Calculated properties

According to DFT-PBEsol, CuAg₂TaSe₄ in P4̄2m (remark: doubtful: the cell and its end members may not have kept one structure) has an energy of mixing from Cu3TaSe4 and Ag3TaSe4 in the P-43m structure of -6.718 meV/atom.